Simulation summary

V on Si's site near the interface of SiO2 on the polar faces of 4H-SiC, 1.3 Å into the 4H-SiC from interface 2, the C face, (000-1), of 4H-SiC against SiO2, at a site bonded to 4 C
functional: HSE
remark: one site in one model; one charge is only metastable; includes a wider rearrangement of the stack; not converged with the cell's size
transition level above valence band of amorphous SiO2 (-1/-3): 5.77 eV
transition level below conduction band of amorphous SiO2 (-1/-3): 1.70 eV
transition level above valence band of 4H-SiC (-2/-3): 3.36 eV
transition level below conduction band of 4H-SiC (-2/-3): -0.22 eV
transition level above valence band of amorphous SiO2 (-2/-3): 5.72 eV
transition level below conduction band of amorphous SiO2 (-2/-3): 1.75 eV

near-interface O vacancy at the nitrided SiO2/Si(001) interface, 0.9 Å into the Si from interface 1, at a site bonded to 2 Si
functional: HSE
remark: one site in one model; one charge is only metastable; this method missed its lab check
transition level above valence band of amorphous SiO2 (0/-2): 6.07 eV
transition level below conduction band of amorphous SiO2 (0/-2): 1.40 eV
transition level above valence band of Si (-1/-2): 1.52 eV
transition level below conduction band of Si (-1/-2): -0.39 eV
transition level above valence band of amorphous SiO2 (-1/-2): 5.33 eV
transition level below conduction band of amorphous SiO2 (-1/-2): 2.14 eV